* ferroelectric orthorhombic HfO₂, Si-Y pair (SiHf–YHf), charge 0, spin 1/2, about C1 symmetry, nucleus: Hf with 7 O at 2.03 to 2.37 Å, 2.05 Å from the atom with the most spin: r2SCAN on HSE06 geometries (remark: a lower, rearranged state exists; the electron may be partly the host's own; the isotropic part lacks core polarization) ¹⁷⁷Hf Fermi contact hyperfine interaction -15.2 MHz, dipolar ¹⁷⁷Hf hyperfine coupling constant T (A∥ = a_iso + 2T) -0.48 MHz